Computed values

2H-GaAs, under uniaxial strain of -2.4% in the [1-100] direction by PBEsol+D3(BJ) -> strain energy 4.717 meV atom⁻¹, axial stress under uniaxial loading (tensile positive) -2.787 GPa
4H-Cu (P63/mmc), +1.5% uniaxial strain along [11-20] by GFN1-xTB (tight binding) -> strain energy 0.446 meV atom⁻¹, axial stress under uniaxial loading (tensile positive) 0.818 GPa
ZnMgSiO4 (Imma), under uniaxial strain of +1.2% in the [010] direction by MACE-MPA-0 (machine-learned potential) -> strain energy 0.863 meV atom⁻¹, axial stress under uniaxial loading (tensile positive) 2.339 GPa
defect chalcopyrite Al2CdTe4, ε_biax = +3% in the (001) plane by PET-OMat-S (machine-learned potential) -> strain energy 5.919 meV atom⁻¹, mean biaxial stress (tension positive) 0.853 GPa
AuCu3-type In3Sc, under uniaxial strain of -3.6% in the [111] direction by PET-OMat-S (machine-learned potential) -> strain energy 5.625 meV atom⁻¹, axial stress under uniaxial loading (tensile positive) -2.179 GPa
MnFe2 (P-3m1), -0.75% biaxial strain in the (10-10) plane by MEAM (force field) -> strain energy 1.315 meV atom⁻¹, mean biaxial stress (tension positive) -2.371 GPa
TiSiO4 (Cmmm), +4.5% uniaxial strain along [001] by GGA-PBEsol -> strain energy 22.99 meV atom⁻¹, axial stress under uniaxial loading (tensile positive) 17.56 GPa
cubic Ag2O (Pn-3m), -2.4% biaxial strain in the (001) plane, other dimensions held by GGA-PBE -> strain energy 10.11 meV atom⁻¹, mean biaxial stress (tension positive) -3.841 GPa
Ni6WTa (P-6m2), ε_biax = -0.8% in the (0001) plane by PET-OMat-S (machine-learned potential) -> strain energy 2.368 meV atom⁻¹, mean biaxial stress (tension positive) -3.974 GPa
Sn3Cu2AuNi6 (Immm), ε_biax = +2% in the (100) plane by MACE-MPA-0 (machine-learned potential) -> strain energy 6.894 meV atom⁻¹, mean biaxial stress (tension positive) 3.795 GPa
CsLiH4SO5 (Cm), -3% biaxial strain in the (001) plane by PET-OMat-S+D3(BJ) (machine-learned potential) -> strain energy 3.693 meV atom⁻¹, mean biaxial stress (tension positive) -1.623 GPa
Mo3CrS4Se4 (P3m1), +1.6% uniaxial strain along [11-20] by rVV10 -> strain energy 2.381 meV atom⁻¹, axial stress under uniaxial loading (tensile positive) 2.445 GPa
SiGe (P3m1), ε_biax = +3% in the (0001) plane by Tersoff (force field) -> strain energy 22.70 meV atom⁻¹, mean biaxial stress (tension positive) 5.439 GPa
high quartz (SiO2), ε_biax = -2.4% in the (0001) plane by GGA-PBEsol -> strain energy 7.275 meV atom⁻¹, mean biaxial stress (tension positive) -3.412 GPa
Bi2ZnSr2 (Ibam), uniaxial [001] strain of +2.4%, laterally clamped by GGA-PBE -> strain energy 2.896 meV atom⁻¹, axial stress under uniaxial loading (tensile positive) 1.151 GPa
Zr2CaBaO6 (Imm2), under uniaxial strain of -1.5% in the [100] direction by GGA-PBE -> strain energy 2.237 meV atom⁻¹, axial stress under uniaxial loading (tensile positive) -3.181 GPa
Bi2Se2Te, free-standing 2D crystal, strained -2% along both in-plane axes by GGA-PBE -> strain energy 6.687 meV atom⁻¹, mean normal membrane stress (tension positive) -1.629 N/m
BiGaO4 (P3_121), ε_biax = -1.5% in the (0001) plane by SevenNet-l3i5+D3(BJ) (machine-learned potential) -> strain energy 0.650 meV atom⁻¹, mean biaxial stress (tension positive) -0.469 GPa
NbPtS4, sheet, +1.2% biaxial strain in its plane by vdW-DF-C09 -> strain energy 2.020 meV atom⁻¹, mean normal membrane stress (tension positive) 0.882 N/m
Ag2Li7N3 (R-3m), +1.8% [1-100]/[0001] shear strain by PET-OMat-S (machine-learned potential) -> strain energy 0.257 meV atom⁻¹, τ_shear 0.397 GPa
orthorhombic Ti2La2O7 (Cmc2_1), under uniaxial strain of -2.4% in the [010] direction by PET-OMat-S+D3(BJ) (machine-learned potential) -> strain energy 4.460 meV atom⁻¹, axial stress under uniaxial loading (tensile positive) -4.644 GPa
Pt2MoSi3 (Pmc2_1), uniaxial [001] strain of -2.25%, laterally clamped by PET-OMat-S (machine-learned potential) -> strain energy 7.436 meV atom⁻¹, axial stress under uniaxial loading (tensile positive) -7.337 GPa
Ga2AsSb (Pmm2), +1.2% biaxial strain in the (100) plane by MACE-MPA-0 (machine-learned potential) -> strain energy 2.507 meV atom⁻¹, mean biaxial stress (tension positive) 1.242 GPa
Ni3PdPt2Fe2 (Pmm2), under uniaxial strain of -3% in the [001] direction by EAM (force field) -> strain energy 2.609 meV atom⁻¹, axial stress under uniaxial loading (tensile positive) -2.094 GPa